First-principles data

hydrogen-passivated germanium (110) surface, reaction SnH4(g) + H* → SnH3* + H2(g) (exchange with a surface group; the two bonds swap partners) at a surface Ge atom, 1.36 nm² slab cell
functional: r2SCAN+rVV10
transition-state interatomic distance of the Sn–Ge bond made in the reaction: 3.54 Å
TS distance between the two H atoms that become bonded: 0.87 Å
d(Sn–H) at the TS (bond cleaved): 2.11 Å
d(Ge–H) at the TS (bond cleaved): 1.98 Å
lower bound on the imaginary mode frequency at the first-order saddle point: 544 cm⁻¹